formula	space group	case	method	result	expt.
Fe3Al3Sn2	P-1	(10-1) surface	DFT-r2SCAN	WF 4.39 eV	-
Mg3N2	Ia-3	-	r2SCAN+rVV10	minimum surface energy among terminations of the (001) plane 2.286 J/m^2	-
LaMn$_2$Ge$_2$	I4/mmm	-	DFT-r2SCAN	energy cost of the most favourable interchange of two atoms of different species 2.48 eV	-
molybdenum	-	(110)-oriented surface	r2SCAN+rVV10	γ$_{surf}$ 3.39 J/m^2	Mo (bcc, Im-3m): mean surface energy 2.2 J/m²
Ca$_2$Sn$_3$O$_8$	C2/m	-	G0W0 with the Bethe-Salpeter equation (from r2SCAN)	lowest zero-momentum exciton energy E$_X$ (G0W0/BSE) 4.85 eV; calculated binding energy of the exciton associated with the optical gap 0.50 eV	-
YInTe$_2$	R$\bar{3}$m	-	DFT-r2SCAN	shear modulus of elasticity 21 GPa; Young's modulus 51 GPa	-
Li2Ta3N5	C2/m	neutral N vacancy	DFT-r2SCAN	total magnetic moment difference (cell with one vacancy minus perfect cell) 0.00 μB	-
Ba$_{16}$AgCu$_{15}$O$_{24}$	Cm	-	r2SCANh	calculated band-gap energy 3.07 eV	-
Ba$_{15}$MgSn$_8$O$_{32}$	Cm	-	r2SCANh	net magnetization 0.00 μB/atom	-
Dy5Mo2O12	C2/m	-	DFT-r2SCAN	shear modulus of elasticity 80 GPa; Young's modulus 209 GPa	-
chalcopyrite CuInSe2	I-42d	(110) surface	RPBE	RPBE molecular adsorption energy of H$_2$O -0.45 eV	-
CaGe$_4$O$_9$	C2	-	DD-r2SCANH with spin-orbit coupling	calculated band-gap energy 6.86 eV	-